DFT results

When a missing Sn atom in Br5RbSn2 (space group No. 140) is calculated with HSE06 hybrid DFT (remark: further charges may be stable), the trap level Et − Ev (0/-2) is 1.04 eV and the trap depth Ec − Et (0/-2) is 1.99 eV.
We ran HSE06 hybrid DFT on Nb on Hf's site in Cs2HfF6 (space group P-3m1) and found that its trap level Et − Ev (+1/0) is 5.33 eV, its trap depth Ec − Et (+1/0) is 4.25 eV, its trap level Et − Ev (0/-1) is 7.48 eV, its trap depth Ec − Et (0/-1) is 2.10 eV, its trap level Et − Ev (-1/-2) is 9.17 eV and its trap depth Ec − Et (-1/-2) is 0.41 eV.
When La on Hg's site in Hg3CdS4 (space group I-42m) (site 4d at 0 0.5 0.25) is calculated with DD-RSH-CAM, the trap level Et − Ev (+1/0) is 0.99 eV and the trap depth Ec − Et (+1/0) is 0.00 eV.
When Ni on the Cu site in α-BaCu2Se2 (Wyck. 4c, x/a = 0.08, y/b = 0.25, z/c = 0.46) is calculated with DD-RSH-CAM, the trap level Et − Ev (+1/0) is 0.89 eV and the trap depth Ec − Et (+1/0) is 1.21 eV.
When interstitial H in SrY2S4 (space group Cmcm) is calculated with DD-RSH-CAM, the trap level Et − Ev (+1/-1) is 2.56 eV and the trap depth Ec − Et (+1/-1) is 0.17 eV.
We ran HSE06 hybrid DFT on Cr on the Sc site in O6SbScTi (space group No. 163) and found that its trap level Et − Ev (+3/+2) is 0.28 eV, its trap depth Ec − Et (+3/+2) is 4.16 eV, its trap level Et − Ev (+2/+1) is 0.44 eV, its trap depth Ec − Et (+2/+1) is 4.00 eV, its trap level Et − Ev (+1/0) is 0.90 eV and its trap depth Ec − Et (+1/0) is 3.54 eV.
We ran PBE0 on the complex formed by C on the N site and C on the B site in c-BN (remark: at or just beyond a band edge in HSE06) and found that its trap level Et − Ev (0/-2) is 6.30 eV and its trap depth Ec − Et (0/-2) is 0.25 eV.
When a missing O atom in CaO6Y2Zr (space group No. 146) (9b site (0.06, 0.67, 0.27)) is calculated with HSE06 hybrid DFT (remark: further charges may be stable), the trap level Et − Ev (-1/-2) is 6.02 eV and the trap depth Ec − Et (-1/-2) is 0.21 eV.
We ran r²SCAN with HSE06 band edges on Na on the Si site in N2OSi2 (space group No. 36) and found that its trap level Et − Ev (-2/-3) is 3.54 eV and its trap depth Ec − Et (-2/-3) is 3.06 eV.
We ran r²SCAN+rVV10 with HSE06 band edges on Te on Zn's site in Cd4ZnTe5 (space group R3m) and found that its trap level Et − Ev (+2/+1) is 0.03 eV, its trap depth Ec − Et (+2/+1) is 1.54 eV, its trap level Et − Ev (+1/0) is 0.29 eV, its trap depth Ec − Et (+1/0) is 1.28 eV, its trap level Et − Ev (0/-1) is 1.25 eV and its trap depth Ec − Et (0/-1) is 0.32 eV.
We ran DD-RSH-CAM on a missing As atom in chalcopyrite As2GeMg and found that its trap level Et − Ev (+3/+2) is 0.13 eV, its trap depth Ec − Et (+3/+2) is 1.59 eV, its trap level Et − Ev (+2/+1) is 0.15 eV, its trap depth Ec − Et (+2/+1) is 1.57 eV, its trap level Et − Ev (+1/0) is 0.53 eV and its trap depth Ec − Et (+1/0) is 1.19 eV.
We ran DD-RSH-CAM on interstitial Te in BiSbTe3 (space group P2/m) and found that its trap level Et − Ev (+4/0) is 0.05 eV and its trap depth Ec − Et (+4/0) is 0.45 eV.
When H at an interstitial site in Al2Mg2Se5 (space group No. 164) is calculated with DD-RSH-CAM, the trap level Et − Ev (+1/-1) is 1.37 eV and the trap depth Ec − Et (+1/-1) is 1.33 eV.
We ran r2SCAN meta-GGA on the complex formed by a missing Hf atom and F on the O site in baddeleyite-type HfO2 (remark: the host may rearrange around F_O–v_Hf(-1)) and found that its trap level Et − Ev (-1/-3) is 0.97 eV.
We ran HSE06 hybrid DFT on C on Si's site next to F on C's site in 4H-SiC (space group P63mc) and found that its trap level Et − Ev (+3/+2) is 0.89 eV, its trap depth Ec − Et (+3/+2) is 2.25 eV, its trap level Et − Ev (+2/+1) is 1.77 eV, its trap depth Ec − Et (+2/+1) is 1.37 eV, its trap level Et − Ev (+1/0) is 1.97 eV and its trap depth Ec − Et (+1/0) is 1.17 eV.
We ran HSE06 hybrid DFT on Fe on the Mg site in As2MgSr2 (space group No. 36) and found that its trap level Et − Ev (+1/0) is 0.19 eV, its trap depth Ec − Et (+1/0) is 1.66 eV, its trap level Et − Ev (0/-1) is 1.62 eV and its trap depth Ec − Et (0/-1) is 0.23 eV.